Simulation summary

crystal  space group  case  functional  remark  theoretical band-gap energy [eV]  measured
Cu$_{2}$AlTeSe$_{2}$(100) slab  No. 36  film thickness 5.9 Å  HSE06  -  0.00  -
VIrGa(10$\bar{1}$0) slab  No. 189  film thickness 18.6 Å  r2SCAN  -  0.00  -
LaRh$_{2}$CoGa$_{4}$(11$\bar{2}$0) slab  No. 166  film thickness 8.3 Å  r2SCAN  -  0.00  -
RbHgF$_{2}$Br  No. 11  -  HISS  -  4.50  -
LaSc2Al2  P4/mbm  (100) surface, 17.0 Å film  r2SCAN  -  0.00  -
La$_{2}$CuSn$_{6}$(010) slab  No. 38  film thickness 4.5 Å  PBEsol  -  0.00  -
Tl$_{2}$ReCl$_{2}$Br$_{4}$(001) slab  No. 12  film thickness 11.8 Å  optB88-vdW  not the ground state  0.61  -
VRu3  P63/mmc  (10-10) surface, 9.3 Å film  HSE06  -  0.00  -
In$_{5}$Te$_{2}$Se$_{2}$S(11$\bar{2}$0) slab  No. 160  film thickness 6.2 Å  PBEsol  -  0.00  -
W3MoC4  Imm2  (100) surface, 5.8 Å film  HSE06  -  0.00  -
Nb$_{6}$Ni$_{7}$  -  (10$\bar{1}$1)-cut slab, thickness ≈ 8 Å, Ta substituted for the outermost Nb  HSE06  -  0.00  -
YPt$_{2}$Pd$_{3}$(0001) slab  No. 166  film thickness 7.0 Å  HSE06  -  0.00  -
SrCaW$_{2}$O$_{8}$  No. 3  -  DD-r²SCANH  -  5.68  -
Bi$_{2}$SbGaTe$_{6}$  No. 6  2D slab, layer count 1  HSE06  -  0.57  -
NdRh₂P₂  P4/nmm, tetragonal  -  HSE06  -  0.00  -
ScAu(110) slab  No. 221  film thickness 14.2 Å  HSEsol  -  0.00  bulk ScAu (CsCl type, Pm-3m): band gap 0 eV (a metal, no gap)